Simulation summary

formula, space group, system, method, remark, result
InPtMg2Sr (100), I4mm, slab thickness = 10.9 Å, LDA, -, density of states within about 0.2 eV of the Fermi level 0.552 states/eV per atom
V2Pt, Fmmm, "(001) surface, 5.9 Å film", HSE06, -, density of states within about 0.2 eV of the Fermi level 0.814 states/eV per atom
CuAuNi2, I-4m2, -, BEEF-vdW, -, density of states within about 0.2 eV of the Fermi level 1.238 states/eV per atom; mean Fermi velocity 2.107 10⁵ m/s; spin polarisation near the Fermi level -58.91 %; largest spin moment on one atom 0.305 μB
Sc6IrSb2, P-62m, -, rMS-RPBEl, -, density of states within about 0.2 eV of the Fermi level 1.144 states/eV per atom
Sc2SiSe, Cmcm, -, r²SCAN, -, density of states within about 0.2 eV of the Fermi level 0.448 states/eV per atom
CrWB, Immm, -, HSE06, -, density of states within about 0.2 eV of the Fermi level 0.380 states/eV per atom
NbTa6 (10-10), R-3, slab thickness = 10.6 Å, r²SCAN, -, density of states within about 0.2 eV of the Fermi level 1.189 states/eV per atom
SnAu (100), Pnma, slab thickness = 17.3 Å, PBEsol, -, density of states within about 0.2 eV of the Fermi level 0.436 states/eV per atom
AgPt3 (11-20), R-3m, slab thickness = 6.9 Å, r²SCAN+SOC, -, density of states within about 0.2 eV of the Fermi level 1.119 states/eV per atom
MoHf4Ge3 (101), I4/mcm, slab thickness = 9.3 Å, r²SCAN+SOC, -, density of states within about 0.2 eV of the Fermi level 0.617 states/eV per atom
FePdNi, I4mm, -, LDA, -, density of states within about 0.2 eV of the Fermi level 0.792 states/eV per atom; mean Fermi velocity 3.883 10⁵ m/s; spin polarisation near the Fermi level -54.57 %; largest spin moment on one atom 2.724 μB
GaNi2Y2 (010), Immm, slab thickness = 7.9 Å, PBEsol, -, density of states within about 0.2 eV of the Fermi level 0.917 states/eV per atom
AlIn2Sb3 (010), Pmmn, slab thickness = 11.7 Å, r²SCAN-L, doubtful, density of states within about 0.2 eV of the Fermi level 0.336 states/eV per atom
Rh2LaSi2N (100), I4/mmm, slab thickness = 6.0 Å, PBEsol, -, density of states within about 0.2 eV of the Fermi level 0.606 states/eV per atom
La2AsTe (110), P4/mmm, slab thickness = 15.6 Å, HSE06, doubtful, density of states within about 0.2 eV of the Fermi level 0.344 states/eV per atom
Au2U (10-10), P6/mmm, slab thickness = 4.1 Å, PBEsol+SOC, not the ground state, density of states within about 0.2 eV of the Fermi level 2.089 states/eV per atom
Pd3Rh2, -, "(0001) surface slab, ~11 Å slab cut parallel to {111} of the cubic parent structure, with Cu occupying the outermost Rh sites", LDA, -, density of states within about 0.2 eV of the Fermi level 1.143 states/eV per atom
ZnPdYb, -, "(001) surface slab, about 8 Å thick, with yttrium in place of the outermost ytterbium", HSE06, -, density of states within about 0.2 eV of the Fermi level 0.431 states/eV per atom
Ca4Sr3, -, "(101) surface slab, ~9 Å slab cut parallel to {710} of the cubic parent structure, with Y occupying the outermost Ca sites", r²SCAN, -, density of states within about 0.2 eV of the Fermi level 1.625 states/eV per atom
ZrNbCAs, P-3m1, "(11-20) surface, 6.7 Å film", optB88-vdW, -, density of states within about 0.2 eV of the Fermi level 0.430 states/eV per atom
MoV5 (110), C2/m, slab thickness = 11.0 Å, optB86b-vdW, -, density of states within about 0.2 eV of the Fermi level 1.535 states/eV per atom
Mg2BaGe2, -, "(100) surface slab, about 9 Å thick, with aluminum in place of the outermost magnesium", r²SCAN, -, density of states within about 0.2 eV of the Fermi level 0.382 states/eV per atom
Au4Ti (101), I4/m, slab thickness = 16.9 Å, r²SCAN, -, density of states within about 0.2 eV of the Fermi level 0.462 states/eV per atom
PtGe2, -, "(110) film, about 11 Å thick, with Ni for the outermost Pt", PBEsol, -, density of states within about 0.2 eV of the Fermi level 0.370 states/eV per atom
Al3Zr2, Fdd2, -, r²SCAN+rVV10, -, density of states within about 0.2 eV of the Fermi level 0.519 states/eV per atom
ReW2S4Se2, Cm, "2D form, 2-layer", HSE06+D3(BJ), -, density of states within about 0.2 eV of the Fermi level 0.241 states/eV per atom
GaInYLa (110), P4mm, slab thickness = 13.0 Å, LDA, -, density of states within about 0.2 eV of the Fermi level 0.776 states/eV per atom
BiHfMg, -, "(100) surface slab, approximately 11 Å in thickness, {110}-oriented with respect to the parent tetragonal axes", PBEsol, -, density of states within about 0.2 eV of the Fermi level 0.497 states/eV per atom
AlCrTi4N2, P-6m2, -, LDA, -, density of states within about 0.2 eV of the Fermi level 0.691 states/eV per atom; spin polarisation near the Fermi level 2.54 %; largest spin moment on one atom 2.360 μB
Ti2PtNiAl2, P-6m2, "(11-20) surface, 8.7 Å film", HSE06, -, density of states within about 0.2 eV of the Fermi level 0.642 states/eV per atom
NiAsS (nickel sulfarsenide), Pca2_1, "(010) face, slab thickness = 5.6 Å", LDA, -, density of states within about 0.2 eV of the Fermi level 0.878 states/eV per atom
MoW6 (100), I4/mmm, slab thickness = 6.3 Å, PBEsol, -, density of states within about 0.2 eV of the Fermi level 1.241 states/eV per atom